Simulation summary

Hf8Sn (I4/mmm), (100) surface, 4.7 Å film / PET-OMAD-S (machine-learned potential) / γ_surf 2.00 J/m2
AgBi2S3Cl (P21/m), (010) surface, 9.9 Å film / PBEsol+D3(BJ) (remark: doubtful: it includes the strain energy of another functional's geometry) / γ_surf 0.82 J/m2
Pt3Ni2Au (110) surface (P4/mmm), 3.9 Å thick film / PBEsol / γ_surf 2.17 J/m2
Pb3S2I2 (001) surface (C2/m), 16.2 Å thick film / WC (remark: doubtful: it includes the strain energy of another functional's geometry) / γ_surf 0.05 J/m2
NaLiTe (010) surface (Pnma), 9.1 Å thick film / TPSS (remark: doubtful: it includes the strain energy of another functional's geometry) / γ_surf 0.39 J/m2
CaGa2SiN4 (100) surface (I-42m), 9.8 Å thick film / HSE06 / γ_surf 2.30 J/m2
BaSrPt2Ga2 (P-3m1), (11-20) surface, 4.4 Å film / optB88-vdW (remark: doubtful: it includes the strain energy of another functional's geometry) / γ_surf 0.77 J/m2
Sr5CaZn4 (110) surface (P4/mmm), 8.2 Å thick film / r²SCAN / γ_surf 0.56 J/m2
BaAu4As2 (100) surface (C2/m), 12.0 Å thick film / r2SCAN+D3(BJ)-ATM+SOC (remark: doubtful: it includes the strain energy of another functional's geometry) / γ_surf 0.78 J/m2
MgSc3Ir2 (P4/mmm), (110) surface, 6.6 Å film / PBEsol / γ_surf 1.47 J/m2
MgCdS2 (100) surface (P-4m2), 14.2 Å thick film / r²SCAN / γ_surf 0.57 J/m2
MgHg2Zn2Te5 (100) surface (Imm2), 8.9 Å thick film / HISS (remark: doubtful: it includes the strain energy of another functional's geometry) / γ_surf 0.24 J/m2
rhodium (0001) surface (R-3m), 4.4 Å thick film / r2SCAN+SOC / γ_surf 2.16 J/m2
Cu2GeS2Te (100) surface (Imm2), 5.9 Å thick film / LDA (remark: doubtful: it includes the strain energy of another functional's geometry) / γ_surf 0.63 J/m2
CaYCu2Ga4 (110) surface (Amm2), 7.1 Å thick film / LDA (remark: doubtful: it includes the strain energy of another functional's geometry) / γ_surf 1.50 J/m2
CsTl2NbTe4 (100) surface (I-42m), 20.5 Å thick film / PBEsol / γ_surf 0.17 J/m2
IrRhNi2Al4 (11-20) surface (R-3m), 8.3 Å thick film / PBEsol / γ_surf 1.71 J/m2
WPd4Au (Pmmm), (110) surface, 9.1 Å film / EAM (force field) / γ_surf 1.48 J/m2
Y6CuSe3S2 (C2/m), (010) surface, 11.9 Å film / PET-OMat-S (machine-learned potential) / γ_surf 0.84 J/m2
cesium bromide (10-10) surface (P6_3/mmc), 12.9 Å thick film / HSE12 (remark: doubtful: it includes the strain energy of another functional's geometry) / γ_surf 0.13 J/m2
TaCuZn2 (110) surface (P4/mmm), 7.9 Å thick film / r²SCAN / γ_surf 1.90 J/m2
WMoGeSi3 (Cmcm), (010) surface, 4.0 Å film / HSE06 (remark: doubtful: it includes the strain energy of another functional's geometry) / γ_surf 2.35 J/m2
Nb4O5 (001) surface (P4_2/nmc), 9.6 Å thick film / r²SCAN / γ_surf 2.15 J/m2
Sc5Co (C2/m), (100) surface, 10.1 Å film / PET-OMat-S (machine-learned potential) / γ_surf 0.83 J/m2
LaZnPO (100) surface (P4/nmm), 10.0 Å thick film / r²SCAN / γ_surf 1.00 J/m2
BaCoSi (100) surface (P4/nmm), 7.8 Å thick film / r2SCAN+rVV10 (remark: doubtful: it includes the strain energy of another functional's geometry) / γ_surf 1.08 J/m2
Y5PdCu4 (P4/mmm), (101) surface, 10.1 Å film / SOGGA (remark: doubtful: it includes the strain energy of another functional's geometry) / γ_surf 1.52 J/m2
Ir3PtAl4 (P4/mmm), (110) surface, 6.2 Å film / HSE06 (remark: doubtful: it includes the strain energy of another functional's geometry) / γ_surf 2.32 J/m2
CoCuInBi (Pmc21), (110) surface, 9.7 Å film / WC (remark: doubtful: it includes the strain energy of another functional's geometry) / γ_surf 1.09 J/m2
TiCoNi4Al4 (010) surface (Cm), 8.1 Å thick film / r²SCAN / γ_surf 1.86 J/m2
Ta2NbMo5 (100) surface (I4/mmm), 11.2 Å thick film / SG4 (remark: doubtful: it includes the strain energy of another functional's geometry) / γ_surf 3.12 J/m2
La6BiSe5 (010) surface (C2/m), 6.5 Å thick film / HSE06 (remark: doubtful: it includes the strain energy of another functional's geometry) / γ_surf 0.86 J/m2